The reaction O-WCl4* + H2O → O-WCl3(OH)* + HCl (co-reactant's ligand exchange; following O-H* + WCl5 → O-WCl4* + HCl; the grafted W is bonded to one O and one OH of the surface) on α-cristobalite SiO2(101) with 4.9 single silanols per nm² (1.63 nm² cell) was studied in r2SCAN+rVV10 (remark: not checked against measurements), where its pre-reaction adsorption energy, negative when bound equals -1.35 eV, its energy of reaction between isolated reactants and isolated products equals 0.21 eV, its best-site reaction energy including product desorption, from separated reactants to separated products (best of the sites found) equals -0.19 eV, its E(adsorbed products) − E(separated reactants), before desorption equals -0.24 eV and its energy of desorption of the gaseous product equals 0.45 eV. The etch step NF3(g) → F (on 1 Al) + NF2 (on 2 Al) (NF3 breaking its N-F bond) on bare Al(111) (1.10 nm² cell) was studied in transition-state theory on r2SCAN+rVV10 (remark: not checked against measurements), where its log10 of the pseudo-first-order rate constant in s⁻¹ per free site, from the gas at 1 Torr and 25 °C equals 2.7, its log10 of the pseudo-first-order rate constant in s⁻¹ per free site, from the gas at 1 Torr and 250 °C equals 3.1, its log10 of the pseudo-first-order rate constant in s⁻¹ per free site, from the gas at 1 Torr and 600 °C equals 3.5 and its log10(k/s⁻¹) from the adsorbed state at 25 °C equals 11.2. the gas-phase reaction HN(CH3)2 → CH3NCH2 + H2 was studied in optB88-vdW//PBE0-D3(BJ) (remark: the same calculation in ωB97M-V missed its lab check on main-group barriers), where its activation enthalpy at 298 K (one step) equals 388.5 kJ mol⁻¹. Within r2SCAN, an O atom (bonded to 3 In; 3.99 Å from the defect) at interstitial H (charge -1; as a hydroxyl; nearest metals Ga at 2.4 Å, Zn at 2.5 Å, In at 2.6 Å, Zn at 2.7 Å and Ga at 3.1 Å) in amorphous In-Ga-Zn-O (In:Ga:Zn = 2:1:1) (remark: not checked against measurements; a learned potential made the glass; metals trap two of the electrons, and in HSE06 such forms are almost never as stable as charge +1; includes a lasting rearrangement of the glass; without the cell's charged background, about 0.2 eV higher per unit of positive charge; with the core hole its sign may differ) is found to have an O 1s binding energy shift without final-state effects, relative to the O average in the defect-free film of -0.32 eV and an initial-state O 1s core-level binding energy shift relative to the same atom in the defect-free structure of 0.02 eV. Within r2SCAN+rVV10, Si0.5Ge0.5(100)-(2×1), with one Cl on each dimer atom, after replacing 0.8 Cl per nm² by F (1.23 nm² cell) (remark: from a provisional projection; one random arrangement of the alloy) is found to have a mean back-bond ICOHP before the modification step for surface silicon that takes up 1 added F (only bonds to germanium and silicon that remain intact) of -5.27 eV and an average ICOHP of intact back bonds to Ge and Si after modification, for surface Si bonded to 1 added F of -5.43 eV. an adatom of Cl on free-standing puckered monolayer SnS was studied in HSE06 (remark: such values missed their lab check), where its E(1+/1−) - E_VBM equals 0.90 eV, its E_CBM - E(1+/1−) equals 1.33 eV and its absolute (+1/-1) transition level (vacuum level = 0) equals -4.31 eV. a Ru vacancy in a stack of amorphous HfO2 between Ru(0001) electrodes (in the electrode's outer plane at interface 1, at a site bonded to 1 Hf + 9 Ru, 10.5×10¹³ per cm²) was studied in r2SCAN (remark: one site in one model; not checked against measurements), where its formation energy at the electrode's Fermi level (against hcp Ru) equals 1.68 eV. Within PBEsol on rescaled r2SCAN geometries, the N-P pair (interstitial N and P on Cu's site) in Cu (space group Fm-3m) (108-site supercell) (remark: not checked against measurements; only an order of magnitude, with no vibrational entropy) is found to have a common logarithm of the equilibrium pair formation constant at 100 °C (pairs over the product of unbound solutes, each normalised per host atom, at infinite dilution) of 6.8 and a common logarithm of the equilibrium pair formation constant at 400 °C (pairs over the product of unbound solutes, each normalised per host atom, at infinite dilution) of 4.1. HfCl4 adsorbed on a full inhibitor layer of hexanethiol (bound by HexSH → C6H13S* + ½ H2; 5.7 per nm²), less one molecule per cell, on bare Ru(0001) slab (1.57 nm² cell) was studied in optB88-vdW//r2SCAN+rVV10 (remark: not checked against measurements), where its molecular ΔE_ads (negative for binding) equals -0.68 eV. Within r2SCAN, Cu8Cs3Se6 (space group C2/m, monoclinic) (r2SCAN structure, axes b < c < a) is found to have a ρ_0λ from the directionally averaged conductivity in the constant-mean-free-path approximation of 58.3 ×10⁻¹⁶ Ω m². Substitutional manganese on the gallium site (MnGa) in ZnGaInO4 (space group P2/m, monoclinic) (with its cations ordered, net spin 3 μB at charge +1 and 4 μB at charge 0) was studied in HISS (remark: such barriers missed their lab check, and real ones can be far lower), where its classical electron-capture energy barrier from the crossing of the configuration-coordinate curves, initial charge +1 equals 0.29 eV, its electron capture barrier from Marcus theory (initial charge state +1) equals 0.41 eV, its classical hole capture barrier at charge 0 from the configuration coordinate diagram equals 0.00 eV and its Marcus barrier for hole capture in charge state 0 equals 0.01 eV. Within r2SCAN+rVV10//rev-vdW-DF2, RhCp(CO)2 adsorbed on Rh(111) precovered with 3.8 NH per nm² (1.57 nm² cell) (remark: the same calculation in rev-vdW-DF2 missed its lab check on clean surfaces; it may split as it lands; the slab's lower magnetic state isn't used) is found to have a shift in adsorption energy vs. the clean surface (positive if weaker) of 0.30 eV. the gas-phase dissociative electron attachment e⁻ + Ti(vinyl)Cl3 → TiCl3⁻ + C2H3 was studied in r2SCAN-D4//ωB97X-D3(BJ) (remark: not checked against measurements), where its minimum energy thermochemically required for the reaction at 0 K equals 0.78 eV. The reaction Mg (adatom) + Ga (top layer) → Mg (top layer) + Ga (adatom) (an adatom's exchange into the top layer) on clean GaN(10-10) (1.32 nm² cell) was studied in RPBE//r2SCAN+rVV10 (remark: not checked against measurements), where its energy of reaction equals -1.04 eV. AlCl3/rutile SnO2(110), hydroxylated (terminal OH: 4.7 nm⁻², bridging OH: 4.7 nm⁻²) (coverage 0.78 per nm², intact) was studied in r2SCAN+rVV10 (remark: a bond of the surface opens), where its shortest adsorbate–surface Al–O distance equals 1.78 Å, its shortest H···Cl hydrogen-bond distance (surface O-H donor) equals 2.00 Å and its largest Al-Cl bond length change, adsorbed minus free molecule equals 0.102 Å. Al-doped rutile TiO2 with 2 Al replacing Ti and 1 O vacancy per 16 formula units (lowest arrangement found, (100) film at -2% biaxial strain, space group Cm, the ideal rutile cell's axes) was studied in PBEsol on r2SCAN+rVV10 geometries (remark: not checked against measurements; the rutile cell can't hold a distortion that may lower it), where its mean Al Born charge Z* parallel to a equals 3.95 e, its average Born effective charge of Al along the b axis equals 3.82 e, its avg. Al Born effective charge (BEC, cc component) equals 3.45 e, its mean Ti Born charge Z* parallel to a equals 5.60 e, its average Born effective charge of Ti along the b axis equals 5.27 e and its avg. Ti Born effective charge (BEC, cc component) equals 7.10 e. Within HSE06 (partly with r2SCAN force constants) + T-matrix and Boltzmann transport, substitutional magnesium on the beryllium site (MgBe) in wurtzite BeO (space group P63mc, hexagonal) (charge -2, no free-carrier scattering, 1e20 defects/cm³, averaged over directions) (remark: the same calculation in r2SCAN missed its lab check on dopants that give free carriers; the defect's scattering is probably a little low) is found to have a phonon thermal conductivity at 200 K of 102 W/(m K), a phonon thermal conductivity at 400 K of 85.6 W/(m K) and a phonon thermal conductivity at 600 K of 70.9 W/(m K). Within r2SCAN+rVV10, the reaction HfCl4 → HfCl3* + Cl* at a full inhibitor layer of tris(dimethylamino)(methyl)silane (bound by SiMe(NMe2)3 → SiC5H15N2* + C2H6N*; 1.3 per nm²), less one molecule per cell, on bare W(110) (1.48 nm² cell) is found to have a reacting Hf···Cl separation at the transition state of 3.04 Å, a reacting Hf···W separation at the transition state of 3.10 Å and a reacting Cl···W separation at the transition state of 2.47 Å. WCl5 on β-Si3N4(0001) with 6.0 F and 6.0 NH per nm² (coverage 0.67 per nm², intact) was studied in RPBE-D3//r2SCAN+rVV10 (remark: not checked against measurements), where its ΔE_ads (negative means binding) equals -0.49 eV. Within r2SCAN, an O atom (bonded to 2 In and 2 Ga; 2.49 Å from the defect) at interstitial H (charge -1; as a hydroxyl; nearest metals Ga at 2.3 Å, Ga at 2.5 Å, In at 2.7 Å, Ga at 2.9 Å and In at 3.1 Å) in amorphous oxide of In and Ga in the atomic ratio 1:2 (remark: not checked against measurements; a learned potential made the glass; metals trap two of the electrons, and in HSE06 such forms are almost never as stable as charge +1; without the cell's charged background, about 0.2 eV higher per unit of positive charge; with the core hole its sign may differ) is found to have an O 1s binding energy shift without final-state effects, relative to the O average in the defect-free film of -0.09 eV and an initial-state O 1s core-level binding energy shift relative to the same atom in the defect-free structure of -0.22 eV. Within optB88-vdW//rev-vdW-DF2, TiCl4(ads) + AlCl3(ads) → AlCl4(ads) + TiCl3(ads) on Al-terminated γ-TiAl(110) (remark: the same calculation in rev-vdW-DF2 missed its lab check; close to its periodic image, so may depend on the cell's size) is found to have an activation energy relative to the separately adsorbed reactants of 0.95 eV. Within PBE0-D3(BJ)//ωB97X-D3(BJ), the gas-phase electron-impact dissociative ionization e + SbO(OH) → Sb(OH)⁺ + O + 2e (remark: not checked against measurements) is found to have a minimum energy thermochemically required for the reaction at 0 K of 12.63 eV. the reaction [Ni(NH3)(H2O)5]²⁺ ⇌ [Ni(NH3)(OH)(H2O)4]⁺ + H⁺ in aqueous solution was studied in LC-ωPBE-D3(BJ)/SMD//B3LYP-D4 with no outer waters and a literature proton hydration energy (remark: the same calculation in ωB97M-V/SMD missed its lab check; the method's mean absolute error on like measurements is 4.1 log units), where its −log K_a at 25 °C equals 13.7. An O atom (bonded to 4 In; 2.96 Å from the defect) at an O vacancy holding one H (charge +1; as H on metal; the missing O was bonded to 3 In and 1 Zn; nearest metals Zn at 1.9 Å, In at 2.1 Å, In at 2.2 Å, In at 2.4 Å and In at 3.6 Å) in amorphous In-Ga-Zn-O (In:Ga:Zn = 4:1:1) was studied in HSE06 on r2SCAN geometries (remark: such values missed their lab check; a learned potential made the glass), where its NQCC C_Q for ¹⁷O equals 1.94 MHz. The reaction Si-H* + HfI4 → Si-HfI3* + HI on Si(100)-(2×1) with H-Si-Si-H surface dimers (one H per dimer atom) (1.18 nm² cell) was studied in r2SCAN+rVV10, where its Hf-Si distance of the bond formed in the reaction, in the product geometry equals 2.65 Å. the reaction cyclo[C(CH2CH3)(O)CHCHCHCHCH]* → PhEt* + O* on Mo(110) (PhEt: ethylbenzene) was studied in harmonic transition-state theory on r2SCAN+rVV10//rev-vdW-DF2 (remark: the same calculation in rev-vdW-DF2 missed its lab check on barriers), where its log10(k_f/s⁻¹) at 200 °C equals 12.0, its log10(k_f/s⁻¹) at 300 °C equals 12.2, its log10(k_f/s⁻¹) at 400 °C equals 12.4 and its log₁₀(k_−1/s⁻¹), reverse step, per site with θ = 1 for each reacting adsorbate, T = 300 °C equals -5.3. An In atom (bonded to 5 O; 3.03 Å from the defect) at interstitial H (charge -1; as a hydroxyl; nearest metals Zn at 2.3 Å, Ga at 2.3 Å, Zn at 2.6 Å, Zn at 2.7 Å and In at 2.7 Å) in amorphous In-Ga-Zn-O (In:Ga:Zn = 4:2:3) was studied in HSE06 on r2SCAN geometries (remark: such values missed their lab check, which had only other elements; a learned potential made the glass; metals trap two of the electrons, and in HSE06 such forms are almost never as stable as charge +1), where its ¹¹⁵In quadrupolar coupling constant C_Q equals 187 MHz. the gas-phase encounter complex of Si(CH3)3(OCH3) and SiF(OSiH3)3 leading to SiF(CH3)3 and Si(OCH3)(OSiH3)3 (singlet; second reactant: a molecular model of a fluoride; surface modeled: silica) was studied in ωB97X-D3(BJ), where its molar entropy at 298 K and 1 bar referenced to the isolated reactants equals -192.0 J/(mol K) and its sum of Hirshfeld charges on the atoms of the first reactant equals 0.07 e. Within scalar-relativistic Hartree-Fock, an isolated pair of neutral F and Br atoms (lowest electronic state found, classical scattering by the repulsive part of the potential, by centre-of-mass energy) (remark: not checked against measurements) is found to have a MTCS at 100 eV of 2.63 Å², a MTCS at 300 eV of 1.62 Å², a MTCS at 1000 eV of 0.777 Å² and a MTCS at 3000 eV of 0.348 Å². Cl migration by the interstitial mechanism in Ir (space group Fm-3m) was studied in r2SCAN + harmonic transition-state theory (remark: not checked against measurements; the small cell strains the interstitial, raising its energy; the small cell strains the saddle, raising its energy; most of the impurity would be trapped at vacancies, so a measured diffusivity would be lower), where its common logarithm of the diffusion constant in m² s⁻¹ at 100 °C equals -34.6, its common logarithm of the diffusion constant in m² s⁻¹ at 400 °C equals -22.0, its common logarithm of the diffusion constant in m² s⁻¹ at 800 °C equals -16.1, its activation energy for diffusion from the Arrhenius slope at 400 °C equals 2.10 eV and its log10 D_0 (D_0 in m²/s, T = 400 °C) equals -6.3. Within HSE06, the vacancy-tin pair (VO–SnHf) in monoclinic HfO2 (space group P21/c, monoclinic) (charge +1, spin 1/2, on the O site with 3 Hf at a mean 2.08 Å, about C1 symmetry, nucleus: O with 3 Hf at 2.12 to 2.23 Å and 1 Sn at 2.27 Å, 2.27 Å from the atom with the most spin) (remark: this charge is never the stable one) is found to have an isotropic part of the ¹⁷O hyperfine tensor of -38.4 MHz, a ¹⁷O anisotropic HFCC A_aniso (A∥ = A_iso + 2A_aniso) of -6.91 MHz, a ¹⁷O C_Q of -1.96 MHz, a quadrupole asymmetry parameter of 0.28, a Voronoi spin population of the atom of 0.053 electrons and a spin-up minus spin-down s occupation in the atom's PAW sphere of 0.004 electrons. one W atom on a suspended 1H-MoS2 monolayer having a single upper-face S vacancy, with 6% biaxial tensile strain (at the transition state for passing through) was studied in r2SCAN+rVV10, where its height above the mid-plane of the sheet equals -0.90 Å, its Bader effective charge of W, positive for electron loss equals 0.86 e, its m_Hirshfeld(W) equals 0.04 μB, its total spin moment of the cell equals 0 μB, its shortest tungsten–sulfur distance equals 2.35 Å and its shortest tungsten–molybdenum distance equals 2.48 Å.